Simulation summary

ordered Hf<sub>0.25</sub>Zr<sub>0.75</sub>Bi (Pmmn), neutral antisite Hf on the Zr sublattice (next to 6 Bi, 2 Hf and 2 Zr), relative to the pure elements, supercell of 32 atoms by hybrid DFT (HSE06) (remark: doubtful: it includes the strain energy of another functional's geometry) => energy of formation 0.43 eV
kesterite Cu<sub>2</sub>ZnSnS<sub>4</sub>, Rh atom occupying a Zn lattice site, 1/4 substitution by DFT (PBEsol) (remark: doubtful) => net spin magnetization integrated over the cell 0.107 μ_B, maximum site-projected spin moment 0.045 μ_B
chalcostibite CuSbS<sub>2</sub>, Ru atom occupying a Cu lattice site, 1/8 substitution by DFT (r2SCAN) => theoretical gap between the highest occupied and lowest unoccupied levels 0.142 eV
Ti3Cu2O (P4132), neutral Cu vacancy, 24-atom cell, from the pure elements by MACE-MPA-0 (machine-learned potential) => energy of formation 1.85 eV